Computed values

Q: What does r2SCAN+rVV10 give for a C atom (in C4H10Al; bonded to 3 H and C; one of 2 alike) of reacted AlEt3 (split into C4H10Al (on O) and C2H5 (on Si)) on am-SiO<sub>2</sub> with a surface OH concentration of 4.1 per nm² (coverage = 0.69/nm2) (remark: one small patch, and a learned potential made the glass; the surface is metastable, as it has a lower form; other products may be lower)?
A: The r(C-H) is 1.09 Å, the bonded C–C distance is 1.53 Å and the z coordinate relative to the highest non-hydrogen atom of the slab without adsorbate is 0.3 Å.